Calculated properties

Crystal & Space group & Case & Method & Remark & Change in relaxed work of separation per Si atom (bulk-to-surface segregation energy, negative if embrittling) [eV] & Change in relaxed work of separation ΔW$_{sep}$/W$_{sep}$,0 relative to the pure crystal [%] & Relaxed work of separation W$_{sep}$ (both surfaces combined) [J/m2] \\
\hline
TaN (tantalum nitride) & P-6m2, #187 & cleavage fracture on a (10-10) plane decorated with Si_Ta substitutional defects, WC prototype, Si coverage 2.95 nm⁻², i.e. 1 Si per 4 primitive in-plane cells, charge-neutral supercell, cut through an interplanar gap of 1.70 Å, one face N-terminated and the other Ta-terminated & r2SCAN+rVV10 on r2SCAN geometries & not checked against measurements; r2SCAN probably overstates the clean faces' magnetism; the clean faces are a reconstruction, which may need heat to form & -1.05 & -10.1 & 4.44 \\